Calculations on the reaction CH2CCH* + O* → CHCCH* + OH* on Mo(110) with harmonic transition-state theory on optB88-vdW//rev-vdW-DF2 (remark: the same calculation in rev-vdW-DF2 missed its lab check on barriers) yield a common logarithm of the rate constant of the forward reaction in s⁻¹ per site, at 200 °C and unit coverages of -3.2, a common logarithm of the rate constant of the forward reaction in s⁻¹ per site, at 300 °C and unit coverages of -0.4, a common logarithm of the rate constant of the forward reaction in s⁻¹ per site, at 400 °C and unit coverages of 1.6 and a log10 of the reverse reaction rate per site in s⁻¹ at unit coverages and 300 °C of 7.0. With harmonic transition-state theory on RPBE//rev-vdW-DF2, we obtain for the H-transfer step from adsorbed CH₃O to the Rh(111) surface, CH₃O* → HCHO* + H* a log10 of the forward rate constant in s⁻¹ at 200 °C of 6.8, a log10 of the forward rate constant in s⁻¹ at 300 °C of 7.8, a log10 of the forward rate constant in s⁻¹ at 400 °C of 8.5 and a log10 of the reverse reaction rate per site in s⁻¹ at unit coverages and 300 °C of 7.1. With harmonic transition-state theory on rev-vdW-DF2, we obtain for the reaction cyclo[C(CH2CH3)CH2CH2CH2CHCH]* → cyclo[C(CH2CH3)CH2CH2CHCHCH]* + H* on Ru(10-11) (remark: this method missed its lab check on barriers) a log10 of the forward rate constant in s⁻¹ at 200 °C of 13.0, a log10 of the forward rate constant in s⁻¹ at 300 °C of 13.0, a log10 of the forward rate constant in s⁻¹ at 400 °C of 13.0 and a log10 of the reverse reaction rate per site in s⁻¹ at unit coverages and 300 °C of 6.8. With harmonic transition-state theory on r2SCAN+rVV10//rev-vdW-DF2, we obtain for the splitting of surface-bound SiO into adsorbed oxygen and silicon atoms on Si-terminated tetragonal MoSi₂(112) (remark: the same calculation in rev-vdW-DF2 missed its lab check on barriers; the surface itself rearranges) a log10 of the forward rate constant in s⁻¹ at 200 °C of 2.2, a log10 of the forward rate constant in s⁻¹ at 300 °C of 4.1 and a log10 of the forward rate constant in s⁻¹ at 400 °C of 5.3. With harmonic transition-state theory on rev-vdW-DF2, we obtain for the H-transfer step from adsorbed CCHCHCHC to the Ir(211) surface, CCHCHCHC* → CCHCHCC* + H* (remark: this method missed its lab check on barriers) a log10 of the forward rate constant in s⁻¹ at 200 °C of 5.9, a log10 of the forward rate constant in s⁻¹ at 300 °C of 7.2, a log10 of the forward rate constant in s⁻¹ at 400 °C of 8.1 and a log10 of the reverse reaction rate per site in s⁻¹ at unit coverages and 300 °C of 6.1. With harmonic transition-state theory on optB88-vdW//rev-vdW-DF2, we obtain for the reaction SiCl2N(C(CH3)(NCH(CH3)2))(CH(CH3)2)* → SiClN(C(CH3)(NCH(CH3)2))(CH(CH3)2)* + Cl* on Co/Si-terminated CoSi2(110) (remark: the same calculation in rev-vdW-DF2 missed its lab check on barriers; the saddle has no imaginary mode on a rigid slab) a log10 of the forward rate constant in s⁻¹ at 200 °C of 10.0, a log10 of the forward rate constant in s⁻¹ at 300 °C of 10.6, a log10 of the forward rate constant in s⁻¹ at 400 °C of 11.0 and a log10 of the reverse reaction rate per site in s⁻¹ at unit coverages and 300 °C of 7.8. Calculations on the Nb(CO)* ⟶ Nb* + CO* dissociation on the Si-terminated (101̄2) facet of NbSi₂ with harmonic transition-state theory on r2SCAN+rVV10//rev-vdW-DF2 (remark: the same calculation in rev-vdW-DF2 missed its lab check on barriers; the surface itself rearranges) yield a log10 of the forward rate constant in s⁻¹ at 200 °C of 4.0, a log10 of the forward rate constant in s⁻¹ at 300 °C of 5.7, a log10 of the forward rate constant in s⁻¹ at 400 °C of 6.9 and a log10 of the reverse reaction rate per site in s⁻¹ at unit coverages and 300 °C of 7.5. With harmonic transition-state theory on r2SCAN+rVV10//rev-vdW-DF2, we obtain for the reaction Ni(tmeda)Cl* + AlH(CH3)2Cl* → NiH(tmeda)Cl* + Al(CH3)2Cl* on Al/Ni-terminated NiAl(110) (tmeda: tetramethylethylenediamine) (remark: the same calculation in rev-vdW-DF2 missed its lab check on barriers; an earlier saddle may be higher; further bonds break past the saddle) a common logarithm of the rate constant of the forward reaction in s⁻¹ per site, at 200 °C and unit coverages of 13.0, a common logarithm of the rate constant of the forward reaction in s⁻¹ per site, at 300 °C and unit coverages of 13.1, a common logarithm of the rate constant of the forward reaction in s⁻¹ per site, at 400 °C and unit coverages of 13.1 and a log10 of the reverse reaction rate per site in s⁻¹ at unit coverages and 300 °C of 4.7.